When a substitutional boron impurity at the lead site in galena (PbS) (Fm-3m) is calculated with r2SCAN+rVV10, the nearest-neighbor B-S distance (charge state +1) is 1.82 Å and the boron displacement from the lattice site in the +1 charge state is 1.39 Å.